Calculated properties

We ran r2SCAN ΔSCF on r2SCAN+rVV10 geometries on a Si atom (in H8NSi3; bonded to 3 H and N; one of 2 alike) of reacted trisilylamine (split into FH8NSi3 (with F from the slab, with no bond to the surface) and H (on Si)) on Si(100)-(2×1):F with F–Si–Si–F dimers (0.85 nm⁻² coverage) (remark: its lab check passed, but had no case like this; other products may be lower) and found that its binding energy E_b of the silicon 2p3/2 level with respect to the vacuum level of the surface without adsorbates (calibrated to one measured line) is 106.84 eV, its silicon 2p3/2 core-electron binding energy shift (ΔCEBE) from the same level in the substrate is 1.30 eV, its Si 2p3/2 BE shift from the substrate line (initial-state part only) is -0.80 eV and its ΔBE_final(Si 2p3/2) vs. substrate peak is 2.10 eV.
When a Si atom (in C4H12N2Si; bonded to H and 2 N, and to N of the surface) of the adsorbed product of the step N-SiH(NMe2)2* + H → N-SiH(NMe2)(NMeCH2)* + H2 (earlier: SiH(NMe2)3 binds at N-H and loses NMe2 as HNMe2) on NH2/NH-terminated β-Si3N4(0001) with 6.0 NH2 nm⁻² and 6.0 NH nm⁻² (0.67 nm⁻² coverage) is calculated with PBEsol ΔSCF on r2SCAN+rVV10 geometries (remark: its lab check passed, but had no case like this; the product may have lower forms), the binding energy E_b of the silicon 2p3/2 level with respect to the vacuum level of the surface without adsorbates (calibrated to one measured line) is 105.06 eV and the silicon 2p3/2 core-electron binding energy shift (ΔCEBE) from the same level in the substrate is 0.51 eV.
When a surface Si atom (bonded to 4 O, and to O of the adsorbate; 3.1 Å below the adsorbate-free surface's top heavy atom) beside intact adsorbed BuPO3H2 on amorphous SiO2 with 4.1 F per nm² (coverage 0.69 per nm²) is calculated with HSE06 ΔSCF on r2SCAN+rVV10 geometries (remark: its lab check passed, but had no case like this; one small patch, and a learned potential made the glass; the surface is metastable, as it has a lower form), the binding energy E_b of the silicon 2p3/2 level with respect to the vacuum level of the surface without adsorbates (calibrated to one measured line) is 109.61 eV and the silicon 2p3/2 core-electron binding energy shift (ΔCEBE) from the same level in the substrate is 0.05 eV.
We ran PBEsol ΔSCF on r2SCAN+rVV10 geometries on a surface Si atom (bonded to 2 Ge, and to 2 O of the adsorbate; 1.2 Å below the adsorbate-free surface's top heavy atom) beside reacted O2 (split into O (on Si) and O (on Ge and Si)) on bare Si0.5Ge0.5(100), with buckled dimers (p(2×2)) (coverage 0.82 per nm²) (remark: one random arrangement of the alloy; other products may be lower) and found that its binding energy E_b of the silicon 2p3/2 level with respect to the vacuum level of the surface without adsorbates (calibrated to one measured line) is 105.66 eV and its silicon 2p3/2 core-electron binding energy shift (ΔCEBE) from the same level in the substrate is 1.37 eV.
We ran PBEsol ΔSCF on r2SCAN+rVV10 geometries on a surface Si atom (bonded to 2 Si and 4 Ti, and to C of the adsorbate; 0.1 Å below the adsorbate-free surface's top heavy atom) beside intact adsorbed CH2 on bare C54-TiSi2(001) (coverage 0.64 per nm²) (remark: its lab check passed, but had no case like this; the thin slab distorts; the surface is metastable, as it has a lower form) and found that its BE(Si 2p3/2) relative to the Fermi edge with single-line experimental calibration is 99.59 eV and its silicon 2p3/2 core-electron binding energy shift (ΔCEBE) from the same level in the substrate is 0.44 eV.